monoclinic HfO₂ (P2₁/c), (Al_Hf–S_O) defect complex, charge +3, on the O site with 3 Hf at 2.04 to 2.14 Å, atom: S with 2 O at 1.57 to 1.61 Å, 1 Al at 2.30 Å and 2 Hf at 2.68 to 3.32 Å, part of the defect; DFT (r2SCAN); net Bader charge on S in the ground state 1.14 e